Computed values

Crystal & Symmetry & System & Functional & Remark & Result \\
\hline
ordered HfNiSi$_{0.75}$Ge$_{0.25}$ & P-43m & neutral Ge self-interstitial, 24-atom cell, from the pure elements & PBEsol & doubtful: it includes the strain energy of another functional's geometry & defect formation energy 3.15 eV \\
alpha-quartz GeO2 & P3221 & (0001) surface, 9.6 Å film & WC & doubtful: it includes the strain energy of another functional's geometry & surface energy 0.53 J/m2 \\